Simulation summary

clean Cu(111) surface, Si atom (in a molecule with no bond to the surface; bonded to C and 3 Cl) of intact adsorbed Si(nPr)Cl3, coverage 1.14 per nm² / RPBE ΔSCF on r²SCAN+rVV10 geometries (remark: not checked against measurements; at best metastable, as a reacted form is lower; a charge-transfer final state, so the main line may lie higher) / core-level Si 2p3/2 binding-energy shift (relative to Si bonded to C and 3 Cl in gaseous Si(nPr)Cl3, after adding the adsorbate-free surface's work function) -1.30 eV
hydroxylated m-HfO2(-111) with terminal and bridging OH coverages of 2.3 and 2.3 nm⁻², Si atom (bonded to 2 C and Cl, and to O of the surface) of intact adsorbed SiMe2Cl2, coverage 0.76 per nm² / HSE06 ΔSCF on r²SCAN+rVV10 geometries (remark: not checked against measurements; partly dissociated, with a bond stretched by over 18%; at best metastable, as a reacted form is lower) / core-level Si 2p3/2 binding-energy shift (relative to Si bonded to 2 C and 2 Cl in gaseous SiMe2Cl2) -0.83 eV
NH2- and NH-covered beta-phase Si3N4(0001) (6.0 and 6.0 per nm², respectively), Si atom (in a molecule with no bond to the surface; bonded to 3 O and C) of intact adsorbed Si(nPr)(OMe)3, coverage 0.67 per nm² / PBEsol ΔSCF on r²SCAN+rVV10 geometries (remark: not checked against measurements) / core-level Si 2p3/2 binding-energy shift (relative to Si bonded to 3 O and C in gaseous Si(nPr)(OMe)3) -0.52 eV
hydroxylated α-Al2O3(1-102) (4.1 terminal OH/nm², 4.1 bridging OH/nm²), Si atom (in ClH2Si; bonded to 2 H and Cl, and to O of the surface) of reacted SiH2Cl2 (split into ClH2Si (on O) and Cl (on Al)), coverage 0.82 per nm² / HSE06 ΔSCF on r²SCAN+rVV10 geometries (remark: not checked against measurements; other products may be lower) / Si 2p3/2 core-level shift relative to Si bonded to 2 H and 2 Cl in gas-phase SiH2Cl2 -0.61 eV
pristine (0001) facet of hexagonal-phase La2O3, Si atom (in SiH3; bonded to 3 H, and to O of the surface) of reacted Si2H6 (split into SiH3 (on O) and SiH3 (on La)), coverage 0.83 per nm² / HSE06 ΔSCF on r²SCAN+rVV10 geometries (remark: not checked against measurements; other products may be lower; a little less sure, as it converged slowly) / Si 2p3/2 binding energy minus that of Si bonded to 3 H and Si in gaseous Si2H6 -0.69 eV
(0001) surface of ruthenium with every fcc hollow occupied by one hydrogen atom, Si atom (in C8H23N2Si; bonded to 2 H and 2 N, and to 2 Ru of the surface) of reacted SiH2(NEt2)2 (turned into C8H23N2Si (with H from the slab, on Ru)), coverage 0.63 per nm² / PBEsol ΔSCF on r²SCAN+rVV10 geometries (remark: not checked against measurements; other products may be lower) / core-level Si 2p3/2 binding-energy shift (relative to Si bonded to 2 H and 2 N in gaseous SiH2(NEt2)2, after adding the adsorbate-free surface's work function) 0.02 eV
clean Si(100)-p(2×2) surface with asymmetric dimers, Si atom (bonded to 2 H and 2 N) of intact adsorbed SiH2(NHtBu)2, coverage 0.42 per nm² / PBEsol ΔSCF on r²SCAN+rVV10 geometries (remark: not checked against measurements; at best metastable, as a reacted form is lower) / core-level Si 2p3/2 binding-energy shift (relative to Si bonded to 2 H and 2 N in gaseous SiH2(NHtBu)2) 0.09 eV
α-quartz SiO2(0001) with 9.7 geminal silanols per nm², Si atom (bonded to 2 Cl, and to O of the surface) of intact adsorbed SiCl2, coverage 0.70 per nm² / HSE06 ΔSCF on r²SCAN+rVV10 geometries (remark: not checked against measurements) / XPS chemical shift of Si 2p3/2 vs. Si bonded to 2 Cl in SiCl2(g) -1.61 eV
clean Ta(110) surface, Si atom (in ClSi; bonded to Cl, and to 4 Ta of the surface) of reacted SiHCl3 (split into ClSi (on Ta), H (on Ta) and 2 × Cl (on Ta)), coverage 0.81 per nm² / RPBE ΔSCF on r²SCAN+rVV10 geometries (remark: not checked against measurements; other products may be lower) / work-function-corrected Si 2p3/2 binding-energy shift (φ of the adsorbate-free surface added) relative to Si coordinated by H and 3 Cl in the free SiHCl3 molecule -5.68 eV